{"formula": "wurtzite GaN", "sg": "No. 186", "case": "F–vacancy defect pair (FN–VGa), charge +2, spin 3/2, about Cs symmetry, nucleus: Ga with 4 N at 1.93 to 1.94 Å, 1.93 Å from the atom with the most spin, mean of 2 alike, the higher in isotropic coupling's size of 2 such", "xc": "HSE06", "remark": "a state with opposed spins is lower; the ground state is unsure", "C_Q(⁶⁹Ga) [MHz]": 8.47, "EFG asymmetry parameter η": 0.77, "Voronoi atomic spin population ρ [electrons]": -0.004, "site-projected net spin of s character (PAW sphere) [electrons]": -0.006, "l = 1 component of the spin population in the atom's PAW sphere [electrons]": -0.011, "atomic d spin population ρ_d (PAW sphere) [electrons]": 0.010}